moly disilicide (space group No. 139), native Mo interstitial (Mo_i), in an interstitial hole (non-split), lowest formation energy among the sites found | PBEsol + dilute-defect thermodynamics with r2SCAN vibrations (remark: not checked against measurements; may not be converged with the cell's size) | log10 of the equilibrium concentration per lattice site at 400 °C (stoichiometric crystal) -67.9 | log10 of the equilibrium concentration per lattice site at 400 °C (0.2 at.% excess Mo) -47.7 | log10 of the equilibrium concentration per lattice site at 400 °C (0.2 at.% excess Si) -82.4